| Formula | Space group | Theory | Volume [Å³ per atom] |
|---|---|---|---|
| SrMgPd2Si2 | P-3m1 | r2SCAN | 19.4 |
| Li$_7$Co$_3$Mn$_2$O$_{12}$ | C2/m | r²SCAN+U | 8.1 |